Within DFT-PBEsol, the (001) surface of ZnSiO3 in C2/m (5.5 Å film) is found to have an E_surf of 0.9 J/m2.

Within PET-MAD-S 1.6 (machine-learned potential), AlInGa4P4As2(010) surface in Cm (film 5.9 angstroms in thickness) is found to have an E_surf of 0.9 J/m2.